Calculated properties

compound  symmetry  case  method  result
WTa3O8  Cmmm  +1% biaxial strain in the (001) plane  PET-OMat-S (machine-learned potential)  strain-induced change in total energy 2.707 meV atom⁻¹; average in-plane stress (tensile positive) 3.616 GPa
CdMgZn2Te4  Pmm2  +1.5% uniaxial strain along [010]  PBE+D3(BJ)  strain-induced change in total energy 1.011 meV atom⁻¹; uniaxial normal stress (compression negative) 0.641 GPa